Crystal & Symmetry & Method & Result \\
\hline
VSSe & P3m1 & PBE+D3(BJ) & D_calc 5.044 g/cm3; mean NN distance 2.383 Å; unit cell dimension a 3.220 Å; length of lattice vector c 11.88 Å; avg. NN distance at the V site (6 neighbors) 2.408 Å \\
Al1 Cd3 & P4/mmm & PBE & mean density of states in a window of roughly ±0.2 eV centred on E_F 0.338 states/eV per atom \\